Relaxed structures from a DFT study of IrO(chd) adsorbed on Ir(100)

They can include metastable forms and reference structures, such as a clean host or a free molecule. Learned potentials proposed many of the starting structures, and made any amorphous part.

A slab (C6H8Ir81O), relaxed in rev-vdW-DF2 with the first 48 atoms held:
96
Lattice="10.9144 0 0 0 10.9144 0 0 0 27.5" pbc="T T F"
Ir 0 0 6
Ir 2.729 0 6
Ir 5.457 0 6
Ir 8.186 0 6
Ir 0 2.729 6
Ir 2.729 2.729 6
Ir 5.457 2.729 6
Ir 8.186 2.729 6
Ir 0 5.457 6
Ir 2.729 5.457 6
Ir 5.457 5.457 6
Ir 8.186 5.457 6
Ir 0 8.186 6
Ir 2.729 8.186 6
Ir 5.457 8.186 6
Ir 8.186 8.186 6
Ir 1.364 1.364 7.929
Ir 4.093 1.364 7.929
Ir 6.822 1.364 7.929
Ir 9.55 1.364 7.929
Ir 1.364 4.093 7.929
Ir 4.093 4.093 7.929
Ir 6.822 4.093 7.929
Ir 9.55 4.093 7.929
Ir 1.364 6.822 7.929
Ir 4.093 6.822 7.929
Ir 6.822 6.822 7.929
Ir 9.55 6.822 7.929
Ir 1.364 9.55 7.929
Ir 4.093 9.55 7.929
Ir 6.822 9.55 7.929
Ir 9.55 9.55 7.929
Ir 0 0 9.859
Ir 2.729 0 9.859
Ir 5.457 0 9.859
Ir 8.186 0 9.859
Ir 0 2.729 9.859
Ir 2.729 2.729 9.859
Ir 5.457 2.729 9.859
Ir 8.186 2.729 9.859
Ir 0 5.457 9.859
Ir 2.729 5.457 9.859
Ir 5.457 5.457 9.859
Ir 8.186 5.457 9.859
Ir 0 8.186 9.859
Ir 2.729 8.186 9.859
Ir 5.457 8.186 9.859
Ir 8.186 8.186 9.859
Ir 1.359 1.381 11.84
Ir 4.088 1.356 11.8
Ir 6.818 1.355 11.803
Ir 9.553 1.37 11.823
Ir 1.361 4.093 11.822
Ir 4.085 4.093 11.805
Ir 6.814 4.093 11.807
Ir 9.544 4.093 11.842
Ir 1.358 6.805 11.841
Ir 4.087 6.829 11.801
Ir 6.817 6.831 11.803
Ir 9.552 6.816 11.823
Ir 4.092 9.55 11.808
Ir 1.359 9.55 11.821
Ir 6.822 9.55 11.811
Ir 9.55 9.55 11.819
Ir 5.449 2.721 13.622
Ir 8.132 2.71 13.628
Ir 5.45 5.464 13.622
Ir 8.132 5.476 13.627
Ir 2.737 8.195 13.636
Ir 5.452 8.188 13.634
Ir 8.176 8.192 13.637
Ir 10.91 8.189 13.638
Ir 2.738 10.906 13.637
Ir 5.452 10.912 13.634
Ir 8.176 10.909 13.637
Ir 10.91 10.913 13.638
Ir 2.779 2.712 13.669
Ir 2.778 5.473 13.671
Ir 10.882 2.668 13.794
Ir 10.879 5.52 13.792
O 10.414 4.093 15.168
Ir 1.514 4.092 15.514
H 4.621 2.837 16.429
H 4.703 5.144 16.414
H 2.448 1.683 16.734
H 2.617 6.45 16.694
C 2.546 2.752 16.95
C 2.639 5.381 16.925
C 3.951 3.252 17.202
C 4.004 4.788 17.19
C 1.47 4.831 17.549
C 1.421 3.395 17.562
H 0.61 5.434 17.848
H 0.519 2.859 17.866
H 4.297 2.844 18.17
H 4.374 5.186 18.153

A slab (C6H8Ir81O), relaxed in rev-vdW-DF2 with the first 48 atoms held:
96
Lattice="10.9144 0 0 0 10.9144 0 0 0 27.5" pbc="T T F"
Ir 0 0 6
Ir 2.729 0 6
Ir 5.457 0 6
Ir 8.186 0 6
Ir 0 2.729 6
Ir 2.729 2.729 6
Ir 5.457 2.729 6
Ir 8.186 2.729 6
Ir 0 5.457 6
Ir 2.729 5.457 6
Ir 5.457 5.457 6
Ir 8.186 5.457 6
Ir 0 8.186 6
Ir 2.729 8.186 6
Ir 5.457 8.186 6
Ir 8.186 8.186 6
Ir 1.364 1.364 7.929
Ir 4.093 1.364 7.929
Ir 6.822 1.364 7.929
Ir 9.55 1.364 7.929
Ir 1.364 4.093 7.929
Ir 4.093 4.093 7.929
Ir 6.822 4.093 7.929
Ir 9.55 4.093 7.929
Ir 1.364 6.822 7.929
Ir 4.093 6.822 7.929
Ir 6.822 6.822 7.929
Ir 9.55 6.822 7.929
Ir 1.364 9.55 7.929
Ir 4.093 9.55 7.929
Ir 6.822 9.55 7.929
Ir 9.55 9.55 7.929
Ir 0 0 9.859
Ir 2.729 0 9.859
Ir 5.457 0 9.859
Ir 8.186 0 9.859
Ir 0 2.729 9.859
Ir 2.729 2.729 9.859
Ir 5.457 2.729 9.859
Ir 8.186 2.729 9.859
Ir 0 5.457 9.859
Ir 2.729 5.457 9.859
Ir 5.457 5.457 9.859
Ir 8.186 5.457 9.859
Ir 0 8.186 9.859
Ir 2.729 8.186 9.859
Ir 5.457 8.186 9.859
Ir 8.186 8.186 9.859
Ir 9.557 1.347 11.838
Ir 1.364 1.358 11.821
Ir 4.098 1.374 11.802
Ir 6.826 1.373 11.799
Ir 1.364 4.093 11.819
Ir 4.094 4.093 11.811
Ir 6.824 4.093 11.809
Ir 9.556 4.093 11.822
Ir 1.365 6.827 11.82
Ir 4.098 6.812 11.802
Ir 6.826 6.813 11.799
Ir 9.557 6.838 11.838
Ir 1.368 9.55 11.847
Ir 4.1 9.55 11.809
Ir 6.829 9.55 11.805
Ir 9.554 9.55 11.829
Ir 2.783 0.021 13.626
Ir 5.468 0.006 13.622
Ir 0.005 2.728 13.636
Ir 2.738 2.735 13.636
Ir 5.462 2.731 13.633
Ir 8.178 2.736 13.637
Ir 8.178 5.45 13.637
Ir 0.005 5.458 13.636
Ir 2.738 5.451 13.636
Ir 5.463 5.455 13.633
Ir 2.783 8.165 13.626
Ir 5.468 8.18 13.622
Ir 8.132 0.02 13.669
Ir 8.132 8.166 13.669
Ir 0.029 0.058 13.798
Ir 0.03 8.128 13.798
O 0.55 9.551 15.184
Ir 9.458 9.549 15.493
H 7.19 8.246 16.698
H 7.17 10.817 16.693
H 9.408 1.025 17.017
H 9.446 7.162 17.023
C 8.068 8.823 16.996
C 8.057 10.256 16.993
C 9.353 8.23 17.241
C 9.332 10.87 17.237
H 0.388 8.414 18.099
H 0.364 10.727 18.112
C 10.286 8.788 18.294
C 10.269 10.33 18.296
H 9.991 8.385 19.279
H 9.956 10.723 19.28

A slab (C6H8Ir81O), relaxed in rev-vdW-DF2 with the first 48 atoms held:
96
Lattice="10.9144 0 0 0 10.9144 0 0 0 27.5" pbc="T T F"
Ir 0 0 6
Ir 2.729 0 6
Ir 5.457 0 6
Ir 8.186 0 6
Ir 0 2.729 6
Ir 2.729 2.729 6
Ir 5.457 2.729 6
Ir 8.186 2.729 6
Ir 0 5.457 6
Ir 2.729 5.457 6
Ir 5.457 5.457 6
Ir 8.186 5.457 6
Ir 0 8.186 6
Ir 2.729 8.186 6
Ir 5.457 8.186 6
Ir 8.186 8.186 6
Ir 1.364 1.364 7.929
Ir 4.093 1.364 7.929
Ir 6.822 1.364 7.929
Ir 9.55 1.364 7.929
Ir 1.364 4.093 7.929
Ir 4.093 4.093 7.929
Ir 6.822 4.093 7.929
Ir 9.55 4.093 7.929
Ir 1.364 6.822 7.929
Ir 4.093 6.822 7.929
Ir 6.822 6.822 7.929
Ir 9.55 6.822 7.929
Ir 1.364 9.55 7.929
Ir 4.093 9.55 7.929
Ir 6.822 9.55 7.929
Ir 9.55 9.55 7.929
Ir 0 0 9.859
Ir 2.729 0 9.859
Ir 5.457 0 9.859
Ir 8.186 0 9.859
Ir 0 2.729 9.859
Ir 2.729 2.729 9.859
Ir 5.457 2.729 9.859
Ir 8.186 2.729 9.859
Ir 0 5.457 9.859
Ir 2.729 5.457 9.859
Ir 5.457 5.457 9.859
Ir 8.186 5.457 9.859
Ir 0 8.186 9.859
Ir 2.729 8.186 9.859
Ir 5.457 8.186 9.859
Ir 8.186 8.186 9.859
Ir 6.84 1.347 11.837
Ir 1.369 1.369 11.804
Ir 4.101 1.353 11.817
Ir 9.553 1.369 11.812
Ir 1.366 4.096 11.801
Ir 4.089 4.088 11.804
Ir 6.825 4.097 11.806
Ir 9.554 4.099 11.804
Ir 1.362 6.818 11.805
Ir 4.092 6.82 11.815
Ir 6.811 6.841 11.847
Ir 9.54 6.827 11.812
Ir 4.11 9.54 11.843
Ir 1.367 9.553 11.809
Ir 9.539 9.57 11.833
Ir 6.82 9.548 11.851
Ir 0.035 0.011 13.623
Ir 2.732 0.007 13.632
Ir 0.014 2.745 13.626
Ir 2.728 2.729 13.635
Ir 5.458 2.731 13.625
Ir 8.2 2.763 13.627
Ir 2.717 5.443 13.632
Ir 5.452 5.413 13.629
Ir -0.001 5.459 13.635
Ir 8.193 5.457 13.633
Ir 2.681 8.178 13.628
Ir 10.906 8.184 13.623
Ir 5.447 0.047 13.688
Ir 8.226 8.183 13.686
Ir 8.247 0.075 13.834
Ir 5.371 8.104 13.767
Ir 6.722 9.45 15.489
O 5.243 8.256 15.717
H 9.937 0.495 15.847
C 8.84 0.354 15.927
H 6.109 1.681 15.997
H 8.376 2.482 16.057
C 8.194 1.545 16.625
H 9.281 9.204 16.601
C 8.515 9.984 16.584
C 6.701 1.358 16.881
C 6.367 10.854 17.236
C 7.382 9.886 17.471
H 8.718 1.668 17.595
H 6.367 2.016 17.705
H 5.378 10.669 17.667
H 7.248 9.038 18.146

A slab (C6H8Ir81O), relaxed in rev-vdW-DF2 with the first 48 atoms held:
96
Lattice="10.9144 0 0 0 10.9144 0 0 0 27.5" pbc="T T F"
Ir 0 0 6
Ir 2.729 0 6
Ir 5.457 0 6
Ir 8.186 0 6
Ir 0 2.729 6
Ir 2.729 2.729 6
Ir 5.457 2.729 6
Ir 8.186 2.729 6
Ir 0 5.457 6
Ir 2.729 5.457 6
Ir 5.457 5.457 6
Ir 8.186 5.457 6
Ir 0 8.186 6
Ir 2.729 8.186 6
Ir 5.457 8.186 6
Ir 8.186 8.186 6
Ir 1.364 1.364 7.929
Ir 4.093 1.364 7.929
Ir 6.822 1.364 7.929
Ir 9.55 1.364 7.929
Ir 1.364 4.093 7.929
Ir 4.093 4.093 7.929
Ir 6.822 4.093 7.929
Ir 9.55 4.093 7.929
Ir 1.364 6.822 7.929
Ir 4.093 6.822 7.929
Ir 6.822 6.822 7.929
Ir 9.55 6.822 7.929
Ir 1.364 9.55 7.929
Ir 4.093 9.55 7.929
Ir 6.822 9.55 7.929
Ir 9.55 9.55 7.929
Ir 0 0 9.859
Ir 2.729 0 9.859
Ir 5.457 0 9.859
Ir 8.186 0 9.859
Ir 0 2.729 9.859
Ir 2.729 2.729 9.859
Ir 5.457 2.729 9.859
Ir 8.186 2.729 9.859
Ir 0 5.457 9.859
Ir 2.729 5.457 9.859
Ir 5.457 5.457 9.859
Ir 8.186 5.457 9.859
Ir 0 8.186 9.859
Ir 2.729 8.186 9.859
Ir 5.457 8.186 9.859
Ir 8.186 8.186 9.859
Ir 1.37 1.381 11.839
Ir 4.09 1.37 11.823
Ir 6.825 1.355 11.803
Ir 9.555 1.355 11.799
Ir 1.368 4.093 11.822
Ir 4.099 4.093 11.842
Ir 6.829 4.093 11.807
Ir 9.558 4.092 11.805
Ir 1.371 6.804 11.842
Ir 4.091 6.817 11.823
Ir 6.827 6.831 11.803
Ir 9.557 6.828 11.802
Ir 9.551 9.549 11.808
Ir 1.369 9.55 11.821
Ir 4.093 9.551 11.819
Ir 6.821 9.55 11.811
Ir 2.732 -0.001 13.638
Ir 5.511 2.71 13.628
Ir 8.194 2.72 13.621
Ir 5.511 5.475 13.627
Ir 8.193 5.463 13.622
Ir 2.734 8.19 13.638
Ir 5.468 8.192 13.637
Ir 8.191 8.188 13.634
Ir 10.906 8.195 13.637
Ir 5.467 10.909 13.636
Ir 8.191 10.912 13.633
Ir 10.905 10.906 13.636
Ir 10.864 2.711 13.669
Ir 10.866 5.471 13.673
Ir 2.76 2.67 13.795
Ir 2.766 5.522 13.791
O 3.23 4.094 15.166
Ir 1.216 4.087 15.514
H 9.118 2.642 16.449
H 8.88 4.939 16.415
H 10.875 6.382 16.672
H 0.448 1.637 16.765
C 0.012 5.316 16.912
C 0.278 2.698 16.971
C 9.759 3.108 17.217
C 9.605 4.637 17.191
C 1.217 4.853 17.541
C 1.359 3.424 17.571
H 2.033 5.516 17.835
H 2.297 2.953 17.872
H 9.44 2.688 18.189
H 9.214 5.019 18.152

A slab (C6H8Ir81O), relaxed in rev-vdW-DF2 with the first 48 atoms held:
96
Lattice="10.9144 0 0 0 10.9144 0 0 0 27.5" pbc="T T F"
Ir 0 0 6
Ir 2.729 0 6
Ir 5.457 0 6
Ir 8.186 0 6
Ir 0 2.729 6
Ir 2.729 2.729 6
Ir 5.457 2.729 6
Ir 8.186 2.729 6
Ir 0 5.457 6
Ir 2.729 5.457 6
Ir 5.457 5.457 6
Ir 8.186 5.457 6
Ir 0 8.186 6
Ir 2.729 8.186 6
Ir 5.457 8.186 6
Ir 8.186 8.186 6
Ir 1.364 1.364 7.929
Ir 4.093 1.364 7.929
Ir 6.822 1.364 7.929
Ir 9.55 1.364 7.929
Ir 1.364 4.093 7.929
Ir 4.093 4.093 7.929
Ir 6.822 4.093 7.929
Ir 9.55 4.093 7.929
Ir 1.364 6.822 7.929
Ir 4.093 6.822 7.929
Ir 6.822 6.822 7.929
Ir 9.55 6.822 7.929
Ir 1.364 9.55 7.929
Ir 4.093 9.55 7.929
Ir 6.822 9.55 7.929
Ir 9.55 9.55 7.929
Ir 0 0 9.859
Ir 2.729 0 9.859
Ir 5.457 0 9.859
Ir 8.186 0 9.859
Ir 0 2.729 9.859
Ir 2.729 2.729 9.859
Ir 5.457 2.729 9.859
Ir 8.186 2.729 9.859
Ir 0 5.457 9.859
Ir 2.729 5.457 9.859
Ir 5.457 5.457 9.859
Ir 8.186 5.457 9.859
Ir 0 8.186 9.859
Ir 2.729 8.186 9.859
Ir 5.457 8.186 9.859
Ir 8.186 8.186 9.859
Ir 1.374 1.359 11.802
Ir 4.093 1.363 11.811
Ir 6.812 1.359 11.802
Ir 9.55 1.357 11.809
Ir 1.359 4.092 11.82
Ir 4.093 4.093 11.819
Ir 6.827 4.093 11.821
Ir 9.55 4.089 11.847
Ir 1.347 6.815 11.838
Ir 4.093 6.815 11.822
Ir 6.838 6.815 11.837
Ir 9.55 6.818 11.829
Ir 1.372 9.545 11.799
Ir 4.093 9.548 11.809
Ir 6.813 9.546 11.799
Ir 9.55 9.543 11.805
Ir 0.021 2.674 13.626
Ir 2.735 2.719 13.636
Ir 5.451 2.719 13.636
Ir 8.165 2.674 13.626
Ir 2.727 5.452 13.636
Ir 5.458 5.452 13.636
Ir 2.736 8.193 13.637
Ir 5.449 8.194 13.637
Ir 0.006 10.904 13.622
Ir 2.731 10.909 13.633
Ir 5.455 10.909 13.633
Ir 8.18 10.904 13.622
Ir 0.019 8.239 13.67
Ir 8.166 8.24 13.668
Ir 0.058 5.426 13.798
Ir 8.128 5.428 13.797
O 9.546 4.906 15.184
Ir 9.55 6.913 15.493
H 8.304 9.22 16.683
H 10.874 9.159 16.714
H 1.006 6.887 17.048
H 7.144 6.999 16.992
C 8.848 8.323 16.987
C 10.281 8.29 17.005
C 8.212 7.057 17.223
C 10.851 6.996 17.254
H 10.628 5.048 18.106
H 8.315 5.108 18.096
C 8.726 6.111 18.286
C 10.268 6.07 18.299
H 8.328 6.428 19.266
H 10.665 6.356 19.29

A slab (C6H8Ir81O), relaxed in rev-vdW-DF2 with the first 48 atoms held:
96
Lattice="10.9144 0 0 0 10.9144 0 0 0 27.5" pbc="T T F"
Ir 0 0 6
Ir 2.729 0 6
Ir 5.457 0 6
Ir 8.186 0 6
Ir 0 2.729 6
Ir 2.729 2.729 6
Ir 5.457 2.729 6
Ir 8.186 2.729 6
Ir 0 5.457 6
Ir 2.729 5.457 6
Ir 5.457 5.457 6
Ir 8.186 5.457 6
Ir 0 8.186 6
Ir 2.729 8.186 6
Ir 5.457 8.186 6
Ir 8.186 8.186 6
Ir 1.364 1.364 7.929
Ir 4.093 1.364 7.929
Ir 6.822 1.364 7.929
Ir 9.55 1.364 7.929
Ir 1.364 4.093 7.929
Ir 4.093 4.093 7.929
Ir 6.822 4.093 7.929
Ir 9.55 4.093 7.929
Ir 1.364 6.822 7.929
Ir 4.093 6.822 7.929
Ir 6.822 6.822 7.929
Ir 9.55 6.822 7.929
Ir 1.364 9.55 7.929
Ir 4.093 9.55 7.929
Ir 6.822 9.55 7.929
Ir 9.55 9.55 7.929
Ir 0 0 9.859
Ir 2.729 0 9.859
Ir 5.457 0 9.859
Ir 8.186 0 9.859
Ir 0 2.729 9.859
Ir 2.729 2.729 9.859
Ir 5.457 2.729 9.859
Ir 8.186 2.729 9.859
Ir 0 5.457 9.859
Ir 2.729 5.457 9.859
Ir 5.457 5.457 9.859
Ir 8.186 5.457 9.859
Ir 0 8.186 9.859
Ir 2.729 8.186 9.859
Ir 5.457 8.186 9.859
Ir 8.186 8.186 9.859
Ir 1.352 1.366 11.824
Ir 4.092 1.37 11.799
Ir 6.819 1.357 11.797
Ir 9.554 1.363 11.825
Ir 1.345 4.094 11.824
Ir 4.083 4.106 11.809
Ir 6.807 4.09 11.795
Ir 9.538 4.079 11.814
Ir 4.074 6.829 11.842
Ir 6.817 6.823 11.803
Ir 9.561 6.801 11.832
Ir 1.371 9.536 11.849
Ir 4.09 9.546 11.813
Ir 9.564 9.542 11.824
Ir 6.823 9.551 11.803
Ir 1.365 6.829 11.851
Ir 2.736 0.049 13.628
Ir 5.465 0.012 13.631
Ir 2.741 2.729 13.623
Ir 5.452 2.727 13.63
Ir 8.143 2.709 13.615
Ir 5.453 5.451 13.628
Ir 8.136 5.456 13.618
Ir 5.496 8.194 13.629
Ir 8.184 8.186 13.629
Ir 8.182 10.911 13.634
Ir 10.899 2.735 13.708
Ir 2.749 5.407 13.686
Ir 10.881 8.192 13.696
Ir 10.908 10.911 13.65
Ir 10.833 5.41 13.774
Ir 2.8 8.31 13.78
Ir 1.541 6.71 15.47
O 2.727 8.141 15.741
C 10.582 3.269 15.779
C 10.234 4.73 15.758
H 9.143 4.904 15.811
H 9.675 2.668 15.967
H 2.525 3.831 15.979
H 1.153 1.884 16.558
C 0.073 5.657 16.627
C 0.754 2.886 16.78
C 1.898 3.897 16.894
C 1.375 5.305 17.111
H 10.403 6.439 17.127
H 2.565 3.621 17.725
H 0.253 2.816 17.768
H 1.738 5.826 18.003
